| Formula | Space group | Functional | Result |
|---|---|---|---|
| KFeO6Cl | P312 | DFT-HSE06 | largest on-site spin moment 1.825 Bohr magnetons |
| CoSe2Ti3Zr3 | No. 189 | DFT-PBEsol | formation energy per atom -0.83 eV atom⁻¹ |